Calculated properties

Q: What does r²SCAN give for a Ti-on-Hf substitution adjacent to the H interstitial in monoclinic HfO₂ (P2₁/c) (total spin moment of 0 μB in the -1 charge state and 1 μB in the -2 charge state, with a metastable structure in the -1 charge state) (remark: one charge is never the lowest (negative U); the pair isn't bound at some charges; such values missed their lab check)?
A: The Franck–Condon relaxation energy in charge state -1 after a vertical transition from charge state -2 is 0.92 eV, the Huang–Rhys factor on the q = -1 potential energy surface, starting from the q = -2 structure is 17, the ħΩ (charge -1, -1/-2 configuration coordinate) is 47 meV, the Franck–Condon relaxation energy in charge state -2 after a vertical transition from charge state -1 is 0.94 eV, the Huang–Rhys factor on the q = -2 potential energy surface, starting from the q = -1 structure is 18 and the ħΩ (charge -2, -1/-2 configuration coordinate) is 46 meV.

Q: What does DD-r2SCAN give for a C-on-O substitution adjacent to the Cu interstitial in α-quartz O₂Si (spin magnetic moments of 1 and 2 μB in charge states +2 and +1, respectively) (remark: may be a broken-symmetry spin state; the spin is unsure; such values missed their lab check)?
A: The Franck–Condon relaxation energy in charge state +2 after a vertical transition from charge state +1 is 1.39 eV and the Franck–Condon relaxation energy in charge state +1 after a vertical transition from charge state +2 is 1.34 eV.